DFT results

We ran r2SCAN+U on MoErSr2O6 (No. 14) and found that its Curie temperature (Tc) without the contribution of 4f moments is 15 K, its molecular-field ordering temperature without the contribution of the 4f moments is 23 K, its Curie-Weiss temperature ΘCW (4f moments not included) is 23 K, its energy span of the magnon dispersion is 32 meV, its spin-wave stiffness constant D is 40 meV Å² and its micromagnetic exchange stiffness is 0.12 pJ/m.
When Fe2DyGe2 (No. 139) is calculated with r2SCAN meta-GGA, the Curie temperature (Tc) without the contribution of 4f moments is 1100 K, the molecular-field ordering temperature without the contribution of the 4f moments is 1690 K, the Curie-Weiss temperature ΘCW (4f moments not included) is 1690 K and the energy span of the magnon dispersion is 677 meV.